With r²SCAN, we obtain for Li2Si in R-3m an electronic density of states near the Fermi level (within about 0.2 eV) of 0.170 states/eV per atom, a polarization-averaged intraband plasma energy of 4.150 eV, an in-plane Drude plasma frequency of 4.782 eV, a c-axis unscreened plasma energy of 2.434 eV, a direction-averaged ρλ of 23.12 10⁻¹⁶ Ω m² and an ab-plane ρ × λ of 17.46 10⁻¹⁶ Ω m².
Calculations on Ga4NAs3 in Pmm2 with r2SCAN+SOC yield an electronic density of states near the Fermi level (within about 0.2 eV) of 0.018 states/eV per atom.
Calculations on trigonal Ti3S2Se4 in P3m1, #156 with optB88-vdW yield an electronic density of states near the Fermi level (within about 0.2 eV) of 0.278 states/eV per atom.
Calculations on rhombohedral LaAuPd2 in R3m, #160 with HSE yield an electronic density of states near the Fermi level (within about 0.2 eV) of 0.378 states/eV per atom and a mean Fermi speed of 6.408 10⁵ m/s.
Calculations on tetragonal ZrTa2W in P4/mmm, #123 with MS-PBEl yield an electronic density of states near the Fermi level (within about 0.2 eV) of 1.267 states/eV per atom and a mean Fermi speed of 4.128 10⁵ m/s.
With HSE, we obtain for Y3ZrO in Pm-3m an electronic density of states near the Fermi level (within about 0.2 eV) of 0.951 states/eV per atom.
With GGA-PBEsol, we obtain for rhombohedral HgInPTe in R3m, #160 (biaxially strained by -1.5% in the (10-10) plane) an electronic density of states near the Fermi level (within about 0.2 eV) of 0.033 states/eV per atom, an energy difference ΔE with respect to the unstrained lattice of 3.790 meV/atom and an average in-plane stress (σxx + σyy)/2 (tensile > 0) of -1.370 GPa.
Calculations on orthorhombic ScRhZnAu in Pmmm, #47 with r²SCAN yield an electronic density of states near the Fermi level (within about 0.2 eV) of 0.467 states/eV per atom, a mean Fermi speed of 5.073 10⁵ m/s, a polarization-averaged intraband plasma energy of 5.082 eV and a direction-averaged ρλ of 12.25 10⁻¹⁶ Ω m².
With WC, we obtain for cubic PtPdNi4 in F-43m, #216 an electronic density of states near the Fermi level (within about 0.2 eV) of 1.720 states/eV per atom, a degree of spin polarisation around EF of -69.99 % and a maximum spin magnetic moment on a single atom of 0.674 μB.
Calculations on Ru2CuAl3 in P4/mmm with HSE12 yield an electronic density of states near the Fermi level (within about 0.2 eV) of 0.196 states/eV per atom, a shear modulus (VRH average) of 112.8 GPa, a Hill-averaged Young's modulus of 280.2 GPa, a single-crystal elastic constant C11 of 331.8 GPa, a single-crystal elastic constant C12 of 130.8 GPa and a single-crystal elastic constant C13 of 94.29 GPa.
With MVS, we obtain for tetragonal Al3N2As in I-4m2, #119 (fixed Al3N2P cell) an electronic density of states near the Fermi level (within about 0.2 eV) of 0.037 states/eV per atom.
Calculations on tetragonal Co2MoSi3 in P-4m2, #115 with GGA-PBEsol yield an electronic density of states near the Fermi level (within about 0.2 eV) of 0.054 states/eV per atom, a shear modulus (VRH average) of 105.2 GPa, a Hill-averaged Young's modulus of 270.3 GPa, a single-crystal elastic constant C11 of 369.9 GPa, a single-crystal elastic constant C12 of 110.7 GPa and a single-crystal elastic constant C13 of 142.7 GPa.